Computed values

With r2SCAN meta-GGA, we obtain for Zr2MoB6 (P6/mmm) a near-Fermi-level density of states (DOS, window half-width ≈ 0.4 eV) of 0.356 states/eV per atom.
With HISS, we obtain for the neutral arsenic vacancy in Y<sub>3</sub>AsTe<sub>2</sub> (P-3m1, no. 164) (54-atom supercell) a near-Fermi-level density of states (DOS, window half-width ≈ 0.4 eV) of 0.412 states/eV per atom.
Calculations on neutral antisite palladium on the zinc sublattice in ZnPd<sub>6</sub>W (P4/mmm, no. 123) (32-atom supercell) with BLYP yield a near-Fermi-level density of states (DOS, window half-width ≈ 0.4 eV) of 0.542 states/eV per atom.
Calculations on a strontium substitutional on calcium in Al<sub>2</sub>Ni<sub>3</sub>Ca (P6/mmm, no. 191) (on 1 of 6 sublattice sites) with HSE06 hybrid DFT yield a near-Fermi-level density of states (DOS, window half-width ≈ 0.4 eV) of 0.281 states/eV per atom.
Calculations on MoW<sub>4</sub>Nb<sub>3</sub> (P4/mmm, no. 123) with HSE03 yield a near-Fermi-level density of states (DOS, window half-width ≈ 0.4 eV) of 0.473 states/eV per atom.
With DFT (PBEsol), we obtain for P substituting for S in TiS (P-6m2) (1 in 27) a near-Fermi-level density of states (DOS, window half-width ≈ 0.4 eV) of 0.390 states/eV per atom.
Calculations on P substituting for C (next to 3 Ta and 3 W) in TaWMo2C4 (P3m1) (1 in 16) with HSE06 hybrid DFT yield a near-Fermi-level density of states (DOS, window half-width ≈ 0.4 eV) of 0.242 states/eV per atom.
With rVV10, we obtain for a neutral Ta-on-Mo antisite (site 3 of 3) in TaMo3S7Te (P3m1) (36-atom cell) a near-Fermi-level density of states (DOS, window half-width ≈ 0.4 eV) of 0.371 states/eV per atom.
With r2SCAN meta-GGA, we obtain for neutral antisite copper on the zirconium sublattice in ZnCu<sub>4</sub>Zr (F-43m, no. 216) (24-atom supercell) a near-Fermi-level density of states (DOS, window half-width ≈ 0.4 eV) of 0.434 states/eV per atom.
Calculations on neutral antisite palladium on the antimony sublattice (10-fold site) in Pd<sub>4</sub>Sr<sub>3</sub>Sb<sub>4</sub> (Pmmm, no. 47) (33-atom supercell) with rMS-RPBEl yield a near-Fermi-level density of states (DOS, window half-width ≈ 0.4 eV) of 0.361 states/eV per atom.
With DFT (PBEsol), we obtain for neutral antisite germanium on the nickel sublattice in NiPdGe (P4/nmm, no. 129) (24-atom supercell) a near-Fermi-level density of states (DOS, window half-width ≈ 0.4 eV) of 0.443 states/eV per atom.
With DFT (PBEsol), we obtain for Ru substituting for Ir (9-fold site) in Ir5Sn7 (I4mm) (1 in 15) a near-Fermi-level density of states (DOS, window half-width ≈ 0.4 eV) of 0.412 states/eV per atom.
With DFT-LDA, we obtain for a neutral Pu vacancy in PuNTe (P4/nmm) (24-atom cell) a near-Fermi-level density of states (DOS, window half-width ≈ 0.4 eV) of 1.703 states/eV per atom, a spin polarisation in the vicinity of the Fermi level of 61.89 %, a total spin magnetic moment of the cell of 23.42 μ_B and a largest single-site spin moment (m<sub>max</sub>) of 3.401 μ_B.
Calculations on Al substituting for Zn in Sc4AgZn2In (R-3m) (1 in 8) with DFT (PBEsol) yield a near-Fermi-level density of states (DOS, window half-width ≈ 0.4 eV) of 0.858 states/eV per atom.
Calculations on a gallium substitutional on aluminum (4-fold site) in Al<sub>6</sub>AgCa (P4/mmm, no. 123) (on 1 of 24 sublattice sites) with r2SCAN meta-GGA yield a near-Fermi-level density of states (DOS, window half-width ≈ 0.4 eV) of 0.233 states/eV per atom.
Calculations on the neutral indium vacancy (12-fold site) in In<sub>7</sub>Ir<sub>2</sub>Ca (I4/mmm, no. 139) (30-atom supercell) with r2SCAN meta-GGA yield a near-Fermi-level density of states (DOS, window half-width ≈ 0.4 eV) of 0.509 states/eV per atom.